First-principles data

Tsu-Esaki tunnelling with the PBEsol/HSE06 barrier and PBEsol band mass run on 1.4-nm HfO2/0.7-nm SiO2 dielectric stack with NbN top electrode (1 Sc at cap plane, 3 N at oxygen plane, 4 W at contact plane, 4 C at second plane) finished: log₁₀(J_gate) = -2.22 A/cm²
Tsu-Esaki tunnelling with the PBEsol/HSE06 barrier and PBEsol band mass run on ZrN/HfO2(1.9 nm)/SiO2(0.7 nm) MOS structure whose oxygen and contact planes respectively contain 3 N and 4 Ga finished: log₁₀(J_gate) = -7.12 A/cm²
Tsu-Esaki tunnelling with the PBEsol/HSE06 barrier and PBEsol band mass run on TiN on 2.8 nm HfO2 and 0.7 nm SiO2, oxygen plane with 3 vacant, contact plane with 4 vacant, second plane with 4 C finished: log₁₀(J_gate) = -10.7 A/cm²
Tsu-Esaki tunnelling with the PBEsol/HSE06 barrier and PBEsol band mass run on MOS stack (gate TiC, dielectric 2.1 nm HfO2, IL 0.5 nm SiO2) with 3 N and 1 O at the second plane and with 3 of the O-plane sites and 4 of the contact-plane sites unoccupied finished: log₁₀(J_gate) = -1.92 A/cm²
Tsu-Esaki tunnelling with the PBEsol/HSE06 barrier and PBEsol band mass run on NbC/HfO2 (2.15 nm)/SiO2 (0.4 nm) stack with 1 Al and 2 Zr in the cap plane, 3 vacancies in the oxygen plane, 4 vacancies in the contact plane and 2 N in the second plane finished: log₁₀(J_gate) = -5.67 A/cm²
Tsu-Esaki tunnelling with the PBEsol/HSE06 barrier and PBEsol band mass run on MoC on 2.2 nm HfO2 and 1 nm SiO2, cap plane with 2 Y, contact plane with 3 Ta and 1 Ti finished: log₁₀(J_gate) = -6.71 A/cm²
Tsu-Esaki tunnelling with the PBEsol/HSE06 barrier and PBEsol band mass run on WC electrode on a bilayer dielectric of 2.2-nm-thick HfO2 and 0.75-nm-thick SiO2 with 1 carbon and 2 nitrogen atoms in the oxygen plane finished: log₁₀(J_gate) = -5.44 A/cm²
Tsu-Esaki tunnelling with the PBEsol/HSE06 barrier and PBEsol band mass run on HfN/HfO2 (2.83 nm)/SiO2 (0.5 nm) gate stack with 1 Al in the cap plane and 2 C plus 1 N in the oxygen plane finished: log₁₀(J_gate) = -8.05 A/cm²